First-principles data

At the HSE06@PBE level, a (11-20) film of CdZnS2 (about 8 Å thick (on the ordered crystal's own axes)) shows a VBM depth below vacuum of 6.87 eV.
According to PBEsol, Pb2TeO5 (space group C2/c, monoclinic) has a lattice parameter along the a axis of 13.01 angstrom, a b lattice parameter of 5.757 angstrom and a lattice parameter c of 7.557 angstrom.
According to PBE+D3(BJ), Ba3SrH6N2Se12 (space group P-6) (remark: doubtful: it includes the strain energy of another functional's geometry) has a ΔH_mix relative to Ba2H3NSe6 (P-62m) and Sr2H3NSe6 (P-62m) of 2.052 meV atom⁻¹.
According to MACE-MPA-0 (machine-learned potential), a (11-20)-oriented surface of CaGeSi (space group R3m, rhombohedral) (7.8 Å slab) has a specific surface energy of 0.88 J/m^2.
At the PET-OMat-S (machine-learned potential) level, a neutral Sn-on-Ge antisite in SnGeO2 (space group P4/nmm) (32-atom cell, from the pure elements) (remark: doubtful: it includes the strain energy of another functional's geometry) shows an E_form of -0.45 eV.
According to SevenNet-0 (machine-learned potential), O substituting for N (next to 3 Ge) in Ge3Si3N8 (space group P-6) (1 in 16) has a substitutional energy of -1.76 eV.
According to PBEsol, a (001)-oriented surface of NaCl-type LiBr (13.5 Å slab) has a mean nearest-neighbor separation of 2.646 angstrom, a distance between the top and bottom atomic planes of the slab of 10.95 angstrom and a minimum nearest-neighbour distance of 2.570 angstrom.
At the PBE level, Bi2FeAlO6 (space group R3, rhombohedral) (remark: not the ground state) shows a largest local spin magnetic moment μ_spin of 4.133 μB.